Computed values

With Boltzmann equation in the hybrid HSE06, we obtain for PbMg4GeV2O12 (I212121) (temperature: 300) a mean phonon thermal conductivity at room temperature from Boltzmann transport with the HSE06 hybrid functional of 2.05 W/mK, a κL along the lowest-κ direction at room temperature (HSE06, BTE) of 1.65 W/mK, a κL anisotropy (max/min) at room temperature from the HSE06 phonon BTE of 1.44, a mean relative phonon linewidth at room temperature (HSE06) of 3.7 % and a ratio of coherences' conductivity κC to total lattice thermal conductivity at room temperature (Boltzmann equation, HSE06) of 36.73 %.